thermal atomic layer deposition of Mo on Mo(110) using MoI4 and 1,3-cyclohexadiene (doses: 10 Pa for 2 s then 100 Pa for 10 s, with 5 s purges, chd: 1,3-cyclohexadiene) was studied in a mean-field microkinetic model on RPBE//rev-vdW-DF2 (worse than guessing on published processes) (remark: this model missed its lab check; no growth of Mo; that may be false, as this functional puts deposition too far uphill), where its net areal density of Mo atoms added per cycle at 100 °C equals 0.0054 atoms/nm².